First-principles data

We ran r2SCAN with HSE06 band edges on Al substituting for Ge (AlGe) in GeAs2O4 in P2_1/c, no. 14 and found that its number of singly occupied orbitals in the +1 charge state is 0.00 and its number of singly occupied orbitals in the 0 charge state is 1.

When the (001) face of Cs5Cd2Tl11 in Amm2, no. 38 (terminated by Cs (out of CsTl2) over Tl, 2 Tl and 2 Tl) is calculated with r2SCAN, the E_vac − EF is 1.4 eV.

When Al substituting for Zn (AlZn) in Zn3BeTe4 in P-43m, no. 215 is calculated with r2SCAN+rVV10 with HSE06 band edges, the zero-phonon line (ZPL) for hole capture at q = -1 is 1.97 eV, the reorganization energy for hole capture by the q = -1 defect is 0.71 eV, the luminescence band maximum for radiative capture of a hole by the defect with charge -1 is 1.26 eV and the full width at half maximum of the emission band at 300 K for hole capture at charge -1 is 0.46 eV.

We ran r2SCAN on the Cl–Ca complex (ClO–CaAl) in alpha-Al2O3 and found that its (+/2+) charge transition level above the VBM is -0.28 eV and its (0/+) charge transition level above the VBM is 0.22 eV.

When a H interstitial (H_i) in K3Au3Sb2 in R-3m, no. 166 is calculated with r2SCAN+rVV10 with HSE06 band edges, the (0/+) charge transition level above the VBM is 1.03 eV, the (0/+) charge transition level below the CBM is 0.37 eV, the (-/0) charge transition level above the VBM is 1.14 eV and the (-/0) charge transition level below the CBM is 0.26 eV.

We ran DD-RSH-CAM on Mg substituting for La (MgLa) in Ba4La3F17 in P1, no. 1 (site at 0.34 0.21 0.91, multiplicity 1, Wyckoff letter a) and found that its (0/+) charge transition level above the VBM is 1.59 eV, its (0/+) charge transition level below the CBM is 9.94 eV, its (-/0) charge transition level above the VBM is 3.29 eV and its (-/0) charge transition level below the CBM is 8.25 eV.

We ran HSE06 on the (100) face of PtSnSe4 in C2/m, no. 12 (terminated by Se over Se and PtSn, from the bulk band edges) and found that its ionisation energy is 5.6 eV.

We ran r2SCAN+rVV10 with HSE06 band edges on Ni substituting for Cu (NiCu) in BiCuO2 in P2_1/m, no. 11 and found that its full width at half maximum of the emission band at 300 K for hole capture at charge 0 is 0.38 eV.

We ran r2SCAN on the (001) face of LaYS3 in P2_1/m, no. 11 (terminated by La over S and, on the other side, terminated by S over Y) and found that its γ_avg is 0.65 J/m2 and its average isotropic surface stress (positive = tensile) is 0.7 N/m.

We ran r2SCAN on a single silicon impurity atom in Heusler Co2MnGa (remark: it replaces Ga) and found that its solution energy referenced to the solute chemical potential at saturation is -0.06 eV and its change in volume on solute incorporation is -3.0 Å³ per solute atom.

We ran r2SCAN with HSE06 band edges on Nb substituting for Mo (NbMo) in scheelite-type BaMoO4 in I4_1/a, no. 88 and found that its number of singly occupied orbitals in the +2 charge state is 1, its number of singly occupied orbitals in the +1 charge state is 0.00, its number of singly occupied orbitals in the 0 charge state is 1 and its number of singly occupied orbitals in the -1 charge state is 0.00.

When Al on Mg's site next to N on O's site in MgO in Fm-3m is calculated with HSE06 (remark: Al_Mg–N_O(+4) may not be converged), the μ_spin(q = +4) is 0 Bohr magnetons.

When a single tungsten impurity atom in Ni3Sn4 in C2/m, no. 12 is calculated with r2SCAN (remark: it replaces Ni), the solution energy referenced to the solute chemical potential at saturation is 1.96 eV and the change in volume on solute incorporation is 12.4 Å³ per solute atom.

When the (100) face of TbCo2In in Pmma, no. 51 (terminated by TbCoIn over Co and, on the other side, terminated by Co over TbCoIn) is calculated with r2SCAN, the γ_avg is 1.48 J/m2 and the average isotropic surface stress (positive = tensile) is 2.1 N/m.

We ran r2SCAN+rVV10 on a random mixed crystal of Hg0.879Pb0.121Te in F-43m, no. 216 (remark: The cell didn't keep the structure that is given, since its atoms moved up to 1.2 Å from their sites and it was strained by 5%, so its values are those of a distorted form; The semilocal gap was 0.21 eV narrower at other k-points than at the end members' valleys, so the gap is too wide by about that) and found that its E_f is -0.2 eV atom⁻¹.

We ran r2SCAN on the (001) face of K3HSe2O8 in C2/c, no. 15 (terminated by a half-occupied layer of K over K and 2 O, from the bulk band edges) and found that its ionisation energy is 6.2 eV.

When the (20-1) face of Nb15MoO41 in C2, no. 5 (terminated by O (out of 4 O) over Nb, a half-occupied layer of O, Nb, 2 O and NbO and, on the other side, terminated by O over a half-occupied layer of O, Mo, Nb, 3 O (out of 4 O) and Nb) is calculated with r2SCAN, the γ_avg is 0.82 J/m2 and the average isotropic surface stress (positive = tensile) is 2.8 N/m.

We ran r2SCAN on the (100) face of NiPd5 in P4/mmm, no. 123 (terminated by a half-occupied layer of NiPd2 over 3 Pd) and found that its out-of-plane displacement of outer nickel atoms (positive away from the slab centre) is -0.20 Å and its out-of-plane displacement of outer palladium atoms (positive away from the slab centre) is -0.08 Å.

We ran HSE06 on Ti on Ga's site next to a vacancy of Ga in β-Ga2O3 in C2/m (remark: another spin is within 0.1 eV) and found that its μ_spin(q = +1) is 1 Bohr magnetons.

We ran r2SCAN+U on the (100) surface of WO(PO4) in Pna21 (ending in O over P, from the bulk band edges) and found that its ionisation energy is 8.1 eV.

When α-AlF3 in R-3c, no. 167 is calculated with r2SCAN, the distance between the nearest aluminum and fluorine atoms is 1.80 Å.

When the (001) face of AgCuIn2Se4 in I-4, no. 82 (terminated by a half-occupied layer of Se over AgIn, from the bulk band edges) is calculated with r2SCAN+rVV10, the conduction band minimum below the vacuum level is 4.7 eV.

When Nb substituting for Zr (NbZr) in HfZr3O8 in P1, no. 1 (site at 0.53 1.0 0.5, multiplicity 1, Wyckoff letter a) is calculated with DD-RSH-CAM, the zero-phonon line (ZPL) for hole capture at q = 0 is 4.16 eV, the reorganization energy for hole capture by the q = 0 defect is 1.09 eV, the ⟨ħω⟩ (h⁺ capture, initial q = 0) is 77 meV, the lower bound on the Huang–Rhys factor S for hole capture in charge state 0 is 14.2, the classical hole capture barrier (q = 0) is 2.18 eV and the luminescence band maximum for radiative capture of a hole by the defect with charge 0 is 3.07 eV.

We ran r2SCAN+U on Mn2Sc2O7 in Fd-3m and found that its magnetization M is 0.5 μB/atom.

When a H interstitial (H_i) in AgZn2InTe4 in I-42m, no. 121 is calculated with HSE06, the (-/+) charge transition level above the VBM is 1.01 eV and the (-/+) charge transition level below the CBM is 0.52 eV.

We ran r2SCAN on the (01-1) face of Ba(PF6)F in P-1, no. 2 (terminated by F over F, F and P, from the bulk band edges) and found that its conduction band minimum below the vacuum level is 2.2 eV.

When Mg vacancy in Mg3P2 in Ia-3 is calculated with r2SCAN with HSE06 band edges (remark: further charges may be stable), the number of singly occupied orbitals in the +4 charge state is 0.00, the number of singly occupied orbitals in the +3 charge state is 1, the number of singly occupied orbitals in the -1 charge state is 1 and the number of singly occupied orbitals in the -2 charge state is 0.00.

We ran r2SCAN+rVV10 with HSE06 band edges on Cl substituting for O (ClO) in PdSe2O5 in C2/c, no. 15 (Wyckoff site 8f, x = 0.13, y = 0.23, z = 0.13, chemical potentials fixed by the decomposition phases) and found that its midgap formation energy is 1.92 eV.

When a vacant vanadium site (Va_V) in Sr2VN3 in C2/c, no. 15 is calculated with r2SCAN with HSE06 band edges (remark: further charges may be stable), the ZPL (e⁻ capture at q = +3) is 1.33 eV, the reorganisation energy λ for electron capture by a centre of charge +3 is 0.41 eV, the ⟨ħω⟩ (e⁻ capture, initial q = +3) is 81 meV, the HR factor S, lower limit (e⁻ capture, charge state +3) is 5.0, the classical nonradiative multiphonon (NMP) barrier for electron capture in charge state +3 is 0.53 eV and the vertical emission energy for radiative electron capture by the +3 state is 0.92 eV.

When interstitial N in 4H-AlN in P63mc is calculated with r2SCAN with HSE06 band edges (remark: further charges may be stable), the (-/0) charge transition level above the VBM is 2.78 eV and the (-/0) charge transition level below the CBM is 2.53 eV.

We ran HSE06 on the O–Cl complex (OS–ClS) in 2H-WS2 in P6_3/mmc, no. 194 and found that its (0/+) charge transition level above the VBM is 1.06 eV and its (0/+) charge transition level below the CBM is 0.45 eV.

When the (331) face of cubic K2SiF6 (terminated by 2 F over KF, from the bulk band edges) is calculated with HSE06, the conduction band minimum below the vacuum level is 0.2 eV.